Calculated properties

PBEsol on HSE06 geometries predicts that a defect pair of Cd at the Ga position and Al at the Ga position in gallium nitride (charge 0, spin 1/2, about Cs symmetry, nucleus: Cd with 4 N at 2.14 to 2.26 Å, part of the defect, 2.26 Å from the atom with the most spin) (remark: the isotropic part lacks core polarization) has an A_iso(¹¹¹Cd) of 128 MHz and a b(¹¹¹Cd) [A∥ = a + 2b] of -27.7 MHz. DD-PBE0 on HSE06 geometries predicts that Cd at the Zr position in m-zirconia (charge -1, spin 1/2, about C1 symmetry, nucleus: Cd with 7 O at 2.16 to 2.48 Å, part of the defect, 2.48 Å from the atom with the most spin) (remark: this charge is never the stable one; the isotropic part lacks core polarization) has an A_iso(¹¹¹Cd) of 131 MHz and a b(¹¹¹Cd) [A∥ = a + 2b] of -11.2 MHz.